DFT results

TaPd12Sn3 (space group P4/mmm, No. 123), Ga substitutional on Sn (Ga_Sn) (site 2 of 2), 1 out of 6
functional: r²SCAN
lattice constant a: 3.967 Å
lattice constant c: 15.91 Å
mean distance from the doped site to its 12 nearest neighbours: 2.801 Å
change in volume per atom: -1.046 %

Ca6As3O2 (space group I4/mmm, No. 139), neutral As monovacancy (V_As) (8-fold site), periodic cell with 33 atoms
functional: r²SCAN
mean outward shift of the defect site's first shell of neighbours: 0.235 Å
largest shift of a host atom: 0.262 Å

Ba4Mg5Y (space group P4/mmm, No. 123)
functional: optPBE-vdW
remark: doubtful: it includes the strain energy of another functional's geometry
formation energy: -0.1 eV per atom

Sr2Pt3AgAl4 (space group P-4m2), neutral Al vacancy (site 2 of 3), 30-atom cell, from the pure elements
functional: PET-MAD-S 1.6 (machine-learned potential)
formation energy: 2.1 eV

ZnCdHg4Se2Te4 (space group C2)
functional: PBEsol
remark: doubtful: it relaxed to a cell whose proportions differ from the given one's by over 8%
hole mass (harmonic mean over directions): 0.508 m_e
energy of mixing from CdHg2SeTe2 and ZnHg2SeTe2 in the C2 structure: 1.126 meV/atom

SnTaNbO6 (space group Cm, No. 8), (010)-oriented surface, thickness t = 3.8 Å
functional: mBEEF
ionization potential: 6.9 eV

Y3NbRu4 (space group P4/mmm), Co substituting for Ru (8-fold site), 1 in 16
functional: r²SCAN
lattice constant a: 3.297 Å
lattice constant c: 13.58 Å
mean distance from the doped site to its 8 nearest neighbours: 2.885 Å
change in volume per atom: -0.320 %

LuCo2Ge2 (space group I4/mmm, No. 139), In substitutional on Ge (In_Ge), 1 out of 10
functional: optPBE-vdW
substitution energy: 1.7 eV

CrRh2 (space group P63/mmc, No. 194), (0001)-oriented surface, thickness t = 19.1 Å
functional: HSE06
remark: doubtful: it includes the strain energy of another functional's geometry
surface energy: 1.3 J/m²

VSn2S6 (space group R-3, No. 148), two-dimensional (2D) nanosheet, layer number N = 1
functional: r2SCAN+D3(BJ)
mean distance to the nearest neighbour: 2.426 Å
height between the outermost atoms: 2.808 Å
lattice constant a: 6.220 Å

Ni3Cu3Al2 (space group R3m, No. 160), neutral Al monovacancy (V_Al) (8-fold site), relative to the pure elements, supercell of 32 atoms
functional: HSE06
remark: doubtful: it includes the strain energy of another functional's geometry
formation energy: 2.5 eV

IrPt4Ni5 (space group P4/mmm)
functional: PBEsol
lattice constant a: 2.669 Å
lattice constant c: 17.81 Å

CdZn5S3Se3 (space group Cm, No. 8), Li substitutional on Zn (Li_Zn) (site 3 of 5), 1 out of 15
functional: r²SCAN
lattice constant a: 14.74 Å
lattice constant b: 3.934 Å
lattice constant c: 9.468 Å
mean distance from the doped site to its 4 nearest neighbours: 2.441 Å
change in volume per atom: -0.183 %

ZrWN (space group P4/nmm, No. 129), neutral Zr monovacancy (V_Zr), relative to the pure elements, supercell of 24 atoms
functional: r2SCAN+D3(BJ)-ATM
formation energy: 2.4 eV

Ag3O4 (space group P21/c, No. 14), (010)-oriented surface, thickness t = 13.8 Å
functional: r²SCAN
surface energy: 1.1 J/m²

Hf3Zr2Se10, neutral Se monovacancy (V_Se) (site 3 of 5) in a sheet, periodic cell with 30 atoms
functional: MS1
work function: 4.7 eV

SrAu2Ga2Sn (space group P-3m1, No. 164), (11-20)-oriented surface, thickness t = 9.0 Å
functional: HSE12s
work function: 3.8 eV

TiGa2F8 (space group C2/m, No. 12), (010)-oriented surface, thickness t = 3.4 Å
functional: r²SCAN
electron affinity: 5.5 eV

ThCo9Si2 (space group I41/amd, No. 141), neutral Co monovacancy (V_Co) (10-fold site), periodic cell with 24 atoms
functional: r²SCAN
density of states within about 0.4 eV of the Fermi level: 0.956 states/eV per atom
spin polarisation near the Fermi level: -47.96 %
largest spin moment on one atom: 1.675 μB

YFe4Sn6 (space group I-42m, No. 121), (001)-oriented surface, thickness t = 4.7 Å
functional: r²SCAN
surface energy: 0.8 J/m²

NbNi2 (space group Cmcm, No. 63), (001)-oriented surface, thickness t = 11.0 Å
functional: r²SCAN
remark: doubtful: it includes the strain energy of another functional's geometry
surface energy: 2.1 J/m²

Sr2NbO4 (space group I4/mmm, No. 139)
functional: LDA
remark: doubtful: it includes the strain energy of another functional's geometry
formation energy: -3.2 eV per atom

CuAsSe (space group Pnma), (100) surface, 17.4 Å film
functional: r2SCAN+SOC
work function: 4.4 eV

Ta8Pt (space group Fmmm, No. 69), W substitutional on Ta (W_Ta) (next to 8 Ta), 1 out of 32
functional: HSE12s
density of states within about 0.4 eV of the Fermi level: 0.698 states/eV per atom